formula; case; method; remark; result
2-atom Ru cluster supported on α-cristobalite SiO2(101) with a single-silanol density of 4.9 nm⁻²; lowest-energy structure found, unreacted with the surface; PBEsol; "the same calculation in r2SCAN+rVV10 missed its lab check; may include a change of the surface itself; rests on an intact structure that is metastable against reacting with the surface; a cluster changed between flat and heaped in this method; the flat form isn't level"; "binding energy per atom against isolated adatoms (positive if bound) 1.50 eV; energy to detach one atom as an isolated adatom 2.99 eV"
a 3-atom Mn cluster on TiN(111), with a full layer of NH in the places of the next N; lowest form found, unreacted with the surface; RPBE; "the same calculation in r2SCAN+rVV10 missed its lab check; rests on an intact structure that is metastable against reacting with the surface; its magnetic state differs between methods; an idealized termination"; "binding energy per atom against isolated adatoms (positive if bound) 0.11 eV; energy to detach one atom as an isolated adatom 0.21 eV; binding energy per atom against free atoms (positive if bound) 1.66 eV"